[r2SCAN+rVV10] H/Si(001)-(2×1) (fully covered apart from the reacting sites), gain peak (mostly the symmetric Ge-H stretch of GeH3 bonded to Ge) in the infrared difference spectrum (after less before, reacting groups only, field normal to the surface, 20 cm-1 line width) of the step GeH4(g) → GeH3* + H* (at the two atoms of one dimer (bare Ge and bare Ge)), slab model with a cell area of 2.4 nm² (remark: the product may have lower forms): vibrational frequency in the harmonic approximation = 2117 cm^-1
[RPBE at r2SCAN's lattice] alpha-alumina, C(Al)–Oᵢ complex, charge +2, C1 symmetry, local vibrational mode: the 2nd highest of 5 (remark: its lab check passed, but had no case like this): vibrational frequency in the harmonic approximation = 1074 cm^-1
[r2SCAN+rVV10] a-SiO₂ surface at a coverage of 4.1 OH/nm², band of the rock of CH3 bonded to N (the 3rd highest in wavenumber of 4 such; one mode per cell) at the reacting site after the step O-H* + O-Hf(C5H5)(NMe2)2* → (O)2Hf(C5H5)(NMe2)* + HNMe2 (earlier: HfCp(NMe2)3 binds at O-H and loses NMe2 as HNMe2), slab model with a cell area of 1.5 nm² (remark: such values missed their lab check in r2SCAN+rVV10; one small patch, and a learned potential made the glass; the product may have lower forms): vibrational frequency in the harmonic approximation = 1110 cm^-1, harmonic wavenumber after deuteration (H → D) = 845 cm^-1
[HSE06 at r2SCAN's lattice] monoclinic hafnium oxide, C(O)–Si(Hf) complex, charge +4, at a 3-fold site of O, C1 symmetry, local vibrational mode: the 3rd highest of 3 (remark: its lab check passed, but had no case like this; may lie within the host's longitudinal optical band): vibrational frequency in the harmonic approximation = 878 cm^-1
[rev-vdW-DF2] (0001)-oriented β-Si₃N₄ with 6.0 NH₂ and 6.0 NH surface species per nm², band of the scissor of NH2 bonded to Si (3 modes per cell) at the reacting site after the step N-H* + Hf(NMe2)4 → N-Hf(NMe2)3* + HNMe2, slab model with a cell area of 1.5 nm² (remark: such values missed their lab check in r2SCAN+rVV10; the product may have lower forms): intensity-weighted centroid of the harmonic frequencies = 1498 cm^-1
[PBEsol] OH/H-terminated Ge(100)-(2×1) (one of each per dimer, all OH on the same side of the dimer row), band of the bend of OH bonded to Ge (3 modes per cell) at the reacting site before the step O-H* + MoO2Cl2 → O-MoO2Cl* + HCl, slab model with a cell area of 1.3 nm²: intensity-weighted centroid of the harmonic frequencies = 914 cm^-1